Computed values

Ti4FeZn (P4/mmm), (110) slab, 10.4 Å thick film
functional: HISS
remark: doubtful: it includes the strain energy of another functional's geometry
γ_surf: 2.5 J m-2

ScNi2B2C (I4/mmm), (100) surface, 6.7 Å film
functional: r²SCAN
γ_surf: 2.5 J m-2

Cs2InBiI6 (R-3), (10-10) slab, 7.7 Å thick film
functional: DFT-LDA
remark: doubtful: it includes the strain energy of another functional's geometry
γ_surf: 0.2 J m-2

Cd6Se5Te (P31m), (10-10) slab, 6.5 Å thick film
functional: N12
remark: doubtful: it includes the strain energy of another functional's geometry
γ_surf: 0.2 J m-2